Q: What does transition-state theory on optB88-vdW//r2SCAN+rVV10 give for the reaction Hf(OiPr)4 → C12H27HfO4* + H* (by C-H scission; Hf(OiPr)4 = tetraisopropoxohafnium) at a full inhibitor layer of aniline (bound by aniline → C6H6N* + ½ H2; 5.4 per nm²), less one molecule per cell, on clean (111) surface of copper (lateral cell area 1.48 nm², under 10 Pa of gas) (remark: not checked against measurements; assumes that the H is carried off; with estimated vibrations)?
A: The log10(net TOF / s⁻¹) at 150 °C, without competing reactions is -11.0, the log10(net TOF / s⁻¹) at 250 °C, without competing reactions is -9.6 and the log10(net TOF / s⁻¹) at 350 °C, without competing reactions is -8.6.

Task: estimate the transition-state theory on optB88-vdW//r2SCAN+rVV10 result for the reaction MoO2Cl2 → MoO2Cl* + Cl* on clean (111) surface of rhodium (lateral cell area 0.99 nm², under 10 Pa of gas) (remark: r2SCAN+rVV10 missed its lab check on sticking probabilities; an upper limit; its electronic state is in doubt; no saddle was found; r2SCAN+rVV10's magnetism here may be an artefact).
Answer: log10(net TOF / s⁻¹) at 150 °C, without competing reactions 4.3, log10(net TOF / s⁻¹) at 250 °C, without competing reactions 4.2, log10(net TOF / s⁻¹) at 350 °C, without competing reactions 4.2 and log10(net TOF / s⁻¹) at 450 °C, without competing reactions 3.8

Task: estimate the transition-state theory on HSE06-D3(BJ)//r2SCAN+rVV10 result for the reaction Ge-H* + Ru(tmm)(CO)3 → Ge-Ru(CO)3(tmm·H)* (Ru(tmm)(CO)3 = tricarbonyl(trimethylenemethane)ruthenium) on Si0.5Ge0.5(100) with Si-OH and Ge-H on every dimer, zigzagging between the two sides of the row (lateral cell area 1.22 nm², under 10 Pa of gas) (remark: r2SCAN+rVV10 missed its lab check on sticking probabilities; one random arrangement of the alloy).
Answer: log10(net TOF / s⁻¹) at 150 °C, without competing reactions -12.8, log10(net TOF / s⁻¹) at 250 °C, without competing reactions -10.6, log10(net TOF / s⁻¹) at 350 °C, without competing reactions -9.0 and log10(net TOF / s⁻¹) at 450 °C, without competing reactions -8.0

Task: estimate the transition-state theory on r2SCAN+rVV10 result for the reaction HfI4 → HfI3* + I* at a full inhibitor layer of 3-hexyne (bound by hexyne → C6H9* + ½ H2; 3.2 per nm²), less one molecule per cell, on clean (0001) surface of ruthenium (lateral cell area 1.57 nm², under 10 Pa of gas) (remark: not checked against measurements; from a constrained structure, not a true saddle; other bonds change too; the inhibitors move aside, over an unknown barrier; the rate leaves out the wait in a deeper state, so may be far too fast; the top may be a constrained point on the way into the layer; with estimated vibrations).
Answer: log10(net TOF / s⁻¹) at 150 °C, without competing reactions 0.4, log10(net TOF / s⁻¹) at 250 °C, without competing reactions 0.0 and log10(net TOF / s⁻¹) at 350 °C, without competing reactions -0.2

Task: estimate the transition-state theory on ωB97M-V//r2SCAN+rVV10 result for the reaction MoO2(acac)* + H2 → MoHO(OH)(acac)* on hydroxylated monoclinic ZrO2(-111), with 4.5 bridging OH per nm², carrying the product of O-H* + MoO2(acac)2 → O-MoO2(acac)* + Hacac (lateral cell area 1.33 nm², under 10 Pa of gas) (remark: not checked against measurements; the product can fall back, so it assumes a further step that takes 1 s; with estimated vibrations).
Answer: log10(net TOF / s⁻¹) at 150 °C, without competing reactions -15.5, log10(net TOF / s⁻¹) at 250 °C, without competing reactions -14.6, log10(net TOF / s⁻¹) at 350 °C, without competing reactions -14.1 and log10(net TOF / s⁻¹) at 450 °C, without competing reactions -13.7

Q: What does transition-state theory on r2SCAN+rVV10 give for the reaction O-[C3H9Si]* + Si(OH)(OtBu)3 → O-Si(OtBu)3* + [C3H9Si]OH (Si(OH)(OtBu)3 = tris(tert-butoxy)(hydroxy)silane) at a full inhibitor layer of (dimethylamino)trimethylsilane (bound by SiMe3(NMe2) + H* → SiC3H9* + C2H7N; 2.8 per nm²), less one molecule per cell, on amorphous SiO2 with 4.1 OH per nm² (1.45 nm² cell, gas at 10 Pa) (remark: not checked against measurements; a higher saddle may lie on the way; one patch of a glass that a learned potential made; the slab has a lower form; with estimated vibrations)?
A: The log10(net TOF / s⁻¹) at 150 °C, without competing reactions is -33.0, the log10(net TOF / s⁻¹) at 250 °C, without competing reactions is -27.4 and the log10(net TOF / s⁻¹) at 350 °C, without competing reactions is -23.6.

Task: estimate the transition-state theory on HSE06-D3(BJ)//r2SCAN+rVV10 result for the reaction O-H* + Ru(tmm)(CO)3 → O-Ru(CO)3(tmm·H)* (Ru(tmm)(CO)3 = tricarbonyl(trimethylenemethane)ruthenium) at a full inhibitor layer of (dimethylamino)trimethylsilane (bound by SiMe3(NMe2) + H* → SiC3H9* + C2H7N; 2.8 per nm²), less one molecule per cell, on wurtzite-type CoO(0001) surface with a bridging OH coverage of 5.7 nm⁻² (model of the native oxide of Co) (lateral cell area 1.40 nm², under 10 Pa of gas) (remark: not checked against measurements; the product can fall back, so it assumes a further step that takes 1 s; with estimated vibrations).
Answer: log10(net TOF / s⁻¹) at 150 °C, without competing reactions -24.6, log10(net TOF / s⁻¹) at 250 °C, without competing reactions -22.5 and log10(net TOF / s⁻¹) at 350 °C, without competing reactions -21.1

Task: estimate the transition-state theory on r2SCAN+rVV10 result for the reaction [C6H5N]H* + Hf(NMe2)4 → [C6H5N]Hf(NMe2)3* + HNMe2 (Hf(NMe2)4 = tetrakis(dimethylamido)hafnium) at a full inhibitor layer of aniline (bound by aniline + OH* → C6H6N* + H2O; 4.9 per nm²) on ZnO(0001) (wurtzite, hydroxylated, bridging OH 5.6/nm²) (lateral cell area 1.44 nm², under 10 Pa of gas) (remark: not checked against measurements; from a constrained structure, not a true saddle; the final products' energy is unknown; the polar slab has an unscreened field; with estimated vibrations).
Answer: log10(net TOF / s⁻¹) at 150 °C, without competing reactions -88.5, log10(net TOF / s⁻¹) at 250 °C, without competing reactions -73.0 and log10(net TOF / s⁻¹) at 350 °C, without competing reactions -62.5

Q: What does transition-state theory on r2SCAN+rVV10 give for the reaction [C4H9S]* + Ru(EtCp)2 → EtCp* + [C4H9S]Ru(EtCp) (Ru(EtCp)2 = bis(ethylcyclopentadienyl)ruthenium) at a full inhibitor layer of butanethiol (bound by BuSH → C4H9S* + H*; 4.4 per nm²), less one molecule per cell, on bare NiSi(010), in the setting Pnma, whose b is the shortest axis (1.13 nm² cell, gas at 10 Pa) (remark: not checked against measurements; from a constrained structure, not a true saddle; the reference layer relaxed to a lower form; the slab has a lower form; with estimated vibrations)?
A: The log10(net TOF / s⁻¹) at 150 °C, without competing reactions is -35.3, the log10(net TOF / s⁻¹) at 250 °C, without competing reactions is -28.9 and the log10(net TOF / s⁻¹) at 350 °C, without competing reactions is -24.4.

Task: estimate the transition-state theory on HSE06-D3(BJ)//r2SCAN+rVV10 result for the reaction O-H* + HfCp(NMe2)3 → O-Hf(C5H5)(NMe2)2* + HNMe2 (HfCp(NMe2)3 = (cyclopentadienyl)tris(dimethylamido)hafnium) at a full inhibitor layer of 1,3-dimethylimidazol-2-ylidene (bound by IMe + H* → C5H9N2*; 0.8 per nm²) on non-crystalline HfO2 with 6.7 surface OH groups per square nanometer (lateral cell area 1.19 nm², under 10 Pa of gas) (remark: not checked against measurements; from a constrained structure, not a true saddle; one patch of a glass that a learned potential made; the rate leaves out the wait in a deeper state, so may be far too fast; the top may be a constrained point on the way into the layer; with estimated vibrations).
Answer: log10(net TOF / s⁻¹) at 150 °C, without competing reactions 4.1, log10(net TOF / s⁻¹) at 250 °C, without competing reactions 2.8 and log10(net TOF / s⁻¹) at 350 °C, without competing reactions 1.4

Q: What does transition-state theory on ωB97M-V//r2SCAN+rVV10 give for the reaction O-H* + ZnEt2 → O-ZnEt* + C2H6 (ZnEt2 = diethylzinc) at a full inhibitor layer of aniline (bound by aniline + OH* → C6H6N* + H2O; 4.5 per nm²), less one molecule per cell, on non-crystalline Al2O3 with 7.2 surface OH groups per square nanometer (lateral cell area 1.11 nm², under 10 Pa of gas) (remark: not checked against measurements; crowded by its periodic images; one patch of a glass that a learned potential made; the slab has a lower form; with estimated vibrations)?
A: The log10(net TOF / s⁻¹) at 150 °C, without competing reactions is -5.0, the log10(net TOF / s⁻¹) at 250 °C, without competing reactions is -4.4 and the log10(net TOF / s⁻¹) at 350 °C, without competing reactions is -4.0.

Task: estimate the transition-state theory on rev-vdW-DF2//r2SCAN+rVV10 result for the reaction Ru(dmbd)(CO)2* + H2 → RuH(CO)2(dmbd·H)* on amorphous MoO3 with 4.1 OH per nm² (a model of molybdenum's native oxide), carrying the product of Ru(dmbd)(CO)3 → Ru(dmbd)(CO)2* + CO (1.46 nm² cell, gas at 10 Pa) (remark: not checked against measurements; from a constrained structure, not a true saddle; its electronic state is in doubt; one patch of a glass that a learned potential made; the precursor's own reaction is doubtful; the product can fall back, so it assumes a further step that takes 1 s; with estimated vibrations).
Answer: log10(net TOF / s⁻¹) at 150 °C, without competing reactions -8.7, log10(net TOF / s⁻¹) at 250 °C, without competing reactions -9.1, log10(net TOF / s⁻¹) at 350 °C, without competing reactions -9.4 and log10(net TOF / s⁻¹) at 450 °C, without competing reactions -9.5